First-principles data

At the r²SCAN+rVV10 level, the etch step Cl2(g) → Cl (on a further H) + Cl (on the site's own Si and its neighbour Si), with the surface's Si-Si (the named bond) and Si-H parted, which frees HCl (the first reaction of Cl2 near the Si-Si chain bond of (*Si)(*SiH)SiCl2; once the site has reacted with 1 HCl) on H-terminated Si(110) (one H per surface Si atom) (1.25 nm² surface cell) (remark: not checked against measurements) shows a ΔE_ads prior to reaction (< 0 when bound) of -0.26 eV and an energy change on forming the product from the separated reactants of -0.74 eV. According to rev-vdW-DF2//r²SCAN+rVV10, the reaction AsH3(g) → AsH2* + H* (dissociative adsorption) at the two atoms of one dimer (bare Ge and bare Ge) on otherwise H-passivated Ge(001)-2×1 surface (2.56 nm² surface cell) (remark: not checked against measurements) has an adsorption energy of the reactant before it reacts (negative values mean binding) of -0.61 eV and an E(product) − E(separated reactants) of -1.54 eV. At the RPBE//r²SCAN+rVV10 level, the reaction O-H* + Hf(NEtMe)4 → O-Hf(NEtMe)3* + HNEtMe (first ligand exchange) on hydroxylated monoclinic HfO2(001), with 7.6 bridging OH per nm² (1.06 nm² cell) (remark: not checked against measurements; crowded by its periodic images) shows an adsorption energy of the reactant before it reacts (negative values mean binding) of 1.80 eV. According to rev-vdW-DF2//r²SCAN+rVV10, the etch step (*O)2SiF2 + HF(g) → (*O)SiF3 + *OH (HF breaking the Si-O back bond; once the site has reacted with 1 HF) on amorphous SiO₂ surface with an OH density of 4.1 nm⁻² (initial Si site coordination: 2 F at 1.57/1.58 Å + 2 O at 1.59/1.61 Å, A_cell = 1.45 nm²) (remark: not checked against measurements; one patch of a glass that a learned potential made; one site of one small amorphous model; the surface is metastable, as it has a lower form) has a ΔE_ads before reaction (negative if bound) of -0.61 eV and an energy of the product relative to the separated reactants of -0.62 eV. At the ωB97M-V//r²SCAN+rVV10 level, the reaction O-H* + ZnEt2 → O-ZnEt* + C2H6 (first ligand exchange) on hydroxylated wurtzite ZnO(0001), with 5.6 bridging OH per nm² (1.08 nm² cell) (remark: not checked against measurements; the polar slab has an unscreened field) shows an adsorption energy of the reactant before it reacts (negative values mean binding) of -1.34 eV, an overall reaction energy at the best site found, separated reactants to separated products of -1.39 eV and an energy of reaction from isolated reactants to adsorbed products, before any product desorbs of -1.80 eV. At the HSE06-D3(BJ)//r²SCAN+rVV10 with a ωB97M-V cluster correction level, the etch step (*N)2(*NH)SiF + HCl(g) → (*N)2SiClF···*NH2 (HCl adding across the Si-N back bond (to *NH)) on (0001) surface of β-Si₃N₄ terminated by OH (6.0 nm⁻²) and NH (6.0 nm⁻²) (1.50 nm² surface cell) (remark: not checked against measurements; the surface is metastable, as it has a lower form) shows a ΔE_ads prior to reaction (< 0 when bound) of -0.23 eV and an energy change on forming the product from the separated reactants of 0.89 eV. According to HSE06-D3(BJ)//r²SCAN+rVV10, the reaction B2H6(g) → BH3* + BH3(g) (dissociative adsorption) at the two atoms of one dimer (bare Si and bare Si) on otherwise H-covered Si0.75Ge0.25(001)-2×1, strained to the lattice of Si (−1.0%) (2.36 nm² cell) (remark: not checked against measurements; one random arrangement of the alloy) has an adsorption energy of the reactant before it reacts (negative values mean binding) of -0.37 eV and an energy change on going from the separated reactants to the separated products of -0.06 eV. At the HSE06-D3(BJ)//r²SCAN+rVV10 level, the etch step (*Si)2GeCl2 + HCl(g) → (*Si)GeCl3 + *SiH (HCl breaking the Ge-Si back bond; once the site has reacted with 1 Cl2) on Si₀.₅Ge₀.₅(100)-(2×1), with one Cl on each dimer atom (initial Ge site coordination: 2 Cl at 2.14/2.24 Å + 2 Si at 2.37/2.46 Å, A_cell = 1.22 nm²) (remark: not checked against measurements; includes the strain of a crowded layer; one random arrangement of the alloy) shows a ΔE_ads before reaction (negative if bound) of -0.20 eV and an energy of the product relative to the separated reactants of -0.77 eV. At the r²SCAN+rVV10 level, the reaction (O)2GaMe* + H2O → (O)2Ga(OH)* + CH4 (co-reactant's ligand exchange; following O-H* + GaMe3 → O-GaMe2* + CH4 and then O-H* + O-GaMe2* → (O)2GaMe* + CH4; the grafted Ga is bonded to two O and two OH of the surface) on hydroxylated β-Ga₂O₃(010) with 5.8 terminal and 5.8 bridging OH/nm² (1.37 nm² surface cell) (remark: not checked against measurements) shows an adsorption energy of the reactant before it reacts (negative values mean binding) of -1.21 eV, an energy change on going from the separated reactants to the separated products of -0.51 eV, an overall reaction energy at the best site found, separated reactants to separated products of -0.86 eV, an energy of reaction from isolated reactants to adsorbed products, before any product desorbs of -0.77 eV and a desorption energy of the gas-phase product of 0.27 eV. At the RPBE//r²SCAN+rVV10 level, the reaction (O)2AlCl* + H2O → (O)2Al(OH)* + HCl (co-reactant's ligand exchange; following O-H* + AlCl3 → O-AlCl2* + HCl and then O-H* + O-AlCl2* → (O)2AlCl* + HCl; the grafted Al is bonded to two O and one OH of the surface) on hydroxylated α-Al2O3(0001), with 15.3 bridging OH per nm² (1.37 nm² cell) (remark: not checked against measurements) shows an adsorption energy of the reactant before it reacts (negative values mean binding) of -0.27 eV, an energy change on going from the separated reactants to the separated products of 0.51 eV, an energy of reaction from isolated reactants to adsorbed products, before any product desorbs of 0.18 eV and a desorption energy of the gas-phase product of 0.33 eV. At the r²SCAN+rVV10 level, the reaction O-H* + SiMe3(NMe2) → O-SiMe3* + HNMe2 (first ligand exchange) on hydroxylated MgO(111) with 13.1 μ-OH per nm² (0.91 nm² surface cell) (remark: not checked against measurements) shows an adsorption energy of the reactant before it reacts (negative values mean binding) of -0.61 eV. According to RPBE//r²SCAN+rVV10, the reaction H(g) + H* → H2(g) (abstraction by a radical) at a surface C atom at a step's edge on hydrogen-terminated 4H-SiC (0001) with bilayer-height steps (2.62 nm² surface cell) (remark: not checked against measurements) has an adsorption energy of the reactant before it reacts (negative values mean binding) of 0.08 eV, an energy change on going from the separated reactants to the separated products of -0.32 eV, an energy of reaction from isolated reactants to adsorbed products, before any product desorbs of -0.29 eV and a desorption energy of the gas-phase product of -0.04 eV. At the RPBE//r²SCAN+rVV10 level, the reaction HfCl4 → HfCl3* + Cl* (dissociative adsorption) on unpassivated Pt(111) surface (1.07 nm² surface cell) (remark: not checked against measurements; its electronic state is in doubt) shows an adsorption energy of the reactant before it reacts (negative values mean binding) of 0.10 eV and an E(product) − E(separated reactants) of 0.31 eV.